C₅FeO₅ (space group C2/c, No. 15) | GW (G0W0@r2SCAN) | theoretical band gap: 6.3 eV
Zr₂Ni₄GaSb (space group P3̄m1, No. 164), +2% strain along the [11̄00] axis, no transverse cell relaxation | HSE | theoretical band gap: 0.0 eV
ZrPdSi (space group P63mc) | SCAN | theoretical band gap: 0.0 eV
beta-SnS (space group Cmcm, No. 63), +1% equibiaxial strain in (010) | r2SCAN0 | theoretical band gap: 1.7 eV; vs experiment: unstrained SnS (orthorhombic, Pnma): band gap = 1.08 eV (single crystal, 300 K, indirect, optical absorption)
C₅H₅NTe₃ (space group P1̄, No. 2) | HSE06+D3(BJ) | theoretical band gap: 0.7 eV
Ni₂AuIn₂ (space group P3m1, No. 156), at a pressure of 8 GPa | r²SCAN | theoretical band gap: 0.0 eV
Ca₂Ag₂Bi₂Se₃S₃ (space group Pm, No. 6), same cell size and shape as Sr₂Ag₂Bi₂Se₃S₃ | HSE | theoretical band gap: 1.6 eV
VPd₂ (space group Immm, No. 71) | HSE | theoretical band gap: 0.0 eV
Cd₆S₅Te (space group R3, No. 146), +0.5% axial strain in the [11̄00] direction | GW (G0W0@r2SCAN) | theoretical band gap: 1.9 eV
Sn₃Ge₄Si₃ (space group Imm2, No. 44), -0.75% equibiaxial strain in (001) | HSE | theoretical band gap: 0.7 eV
Cd₄HgZnTe₆ (space group P3m1, No. 156), +3% axial strain in the [0001] direction | HSE | theoretical band gap: 0.9 eV
Fe₂PtAl₃ (space group P4/mmm, No. 123), +1% axial strain in the [100] direction | r2SCAN+rVV10 | theoretical band gap: 0.0 eV
Hf₃Ti₂Se₉Te (space group P3m1, No. 156) | HSE | theoretical band gap: 0.0 eV
K5H4F (space group R-3m) | DD-r2SCANH | theoretical band gap: 6.4 eV
Ni5Pd (space group P4/mmm) | r²SCAN | theoretical band gap: 0.0 eV
GeC (space group P4̄m2, No. 115) | HSEsol | theoretical band gap: 0.0 eV